DFT results

formula & space group & case & method & computed bandgap energy [eV] \\
\hline
ZrCaSiGeO$_{7}$ & P1 & (001)-plane biaxial strain: -2.4%, cell clamped out of plane & GLLB-SC & 8.32 \\